{"compound": "Nb2TaC3", "space_group": "Immm, orthorhombic", "method": "r²SCAN", "density of states within about 0.2 eV of the Fermi level [states/eV per atom]": 0.320}
{"compound": "V2AgLaO6", "space_group": "P4/mmm, tetragonal", "method": "PBEsol", "magnetic moment [μB/atom]": 0.2}
{"compound": "GeScSb3Te7", "space_group": "P3m1, trigonal", "method": "WC", "theoretical band gap [eV]": 0.4}
{"compound": "MoNbS3Se", "space_group": "P3m1, trigonal", "method": "PBE+D3(BJ)", "density [g/cm³]": 5.430, "mean distance to the nearest neighbour [Å]": 2.454, "lattice constant a [Å]": 3.251, "lattice constant c [Å]": 24.33, "mean distance from the Nb site to its 6 nearest neighbours [Å]": 2.509}
{"compound": "PbAu2", "space_group": "Fd-3m, cubic", "method": "r²SCAN", "remark": "doubtful: differences from other cells or methods may come from unequal k-meshes, smearings or other settings", "bulk modulus [GPa]": 95}
{"compound": "Sr2HfZrO6", "space_group": "Pmm2", "system": "on the lattice of Sr2HfTiO6", "method": "r²SCAN", "theoretical smallest direct gap [eV]": 4.446}
{"compound": "W4S5Te3", "space_group": "Pm", "method": "vdW-DF-cx", "theoretical band gap [eV]": 0.4}
{"compound": "InMgGaO4", "space_group": "R3m, rhombohedral", "method": "PBEsol", "density [g/cm³]": 5.548, "mean distance to the nearest neighbour [Å]": 1.987, "lattice constant a [Å]": 3.344, "lattice constant c [Å]": 25.30, "mean distance from the Mg site to its 4 nearest neighbours [Å]": 1.984}
{"compound": "NbSi", "space_group": "Cmmm, orthorhombic", "method": "PBEsol", "density [g/cm³]": 6.514, "mean distance to the nearest neighbour [Å]": 2.582, "lattice constant a [Å]": 3.519, "lattice constant b [Å]": 4.639, "lattice constant c [Å]": 3.779, "mean distance from the Nb site to its 12 nearest neighbours [Å]": 2.828}
{"compound": "AlGaIn2Se6", "space_group": "P-6m2, hexagonal", "method": "PBEsol", "volume [Å³/atom]": 24}
{"compound": "Y3Sc2InN6", "space_group": "Cm", "system": "-1% biaxial strain in the (001) plane", "method": "PBEsol", "theoretical band gap [eV]": 0.4}
{"compound": "body-centered cubic Sr", "system": "+0.8% equibiaxial strain in (001)", "measured": "unstrained Sr (γ, bcc, Im-3m): density = 2.52 g/cm³ (high-temperature phase, actual measurement temperature unclear)", "method": "PBEsol", "density [g/cm³]": 2.834, "mean distance to the nearest neighbour [Å]": 4.056, "shortest distance from Sr to its first shell of neighbours [Å]": 4.056, "longest distance from Sr to its first shell of neighbours [Å]": 4.056, "strain normal to the (001) plane [%]": -1.227}
{"compound": "Cs3Cl2Br", "space_group": "Immm, orthorhombic", "system": "uniaxial [100] strain of -3.6%", "method": "PBE", "electron effective mass [m_e]": 0.41}
{"compound": "Cr2WN3", "space_group": "P-6m2, hexagonal", "method": "rSCAN", "density of states within about 0.2 eV of the Fermi level [states/eV per atom]": 0.701}
{"compound": "Co4FeCrGe2", "space_group": "R-3m, rhombohedral", "system": "-1% equibiaxial strain in (0001)", "method": "PET-OMat-S (machine-learned potential)", "energy relative to the unstrained cell [meV/atom]": 2.948, "mean in-plane stress, positive in tension [GPa]": -4.022}
{"compound": "KLiO8Cl2", "space_group": "R-3m", "system": "at 5 GPa", "method": "PBE0@PBE", "theoretical smallest direct gap [eV]": 9.121}